First-principles data

hydroxylated wurtzite ZnO(0001) with a bridging OH density of 5.6 × 10¹⁴ cm⁻², surface Zn atom (bonded to 4 O; 1.3 Å below the adsorbate-free surface's top heavy atom; one of 2 alike) beside the adsorbed product of the step O-ZnMe* + H2O → O-Zn(OH)* + CH4 (earlier: ZnMe2 binds at O-H and loses Me as CH4), surface concentration Γ = 0.92 nm⁻² by r2SCAN ΔSCF on r2SCAN+rVV10 geometries (remark: its lab check passed, but had no case like this; the slab has an unscreened polarization field; the product may have lower forms) => relaxation contribution to the Zn 2p3/2 chemical shift with respect to the substrate peak 0.02 eV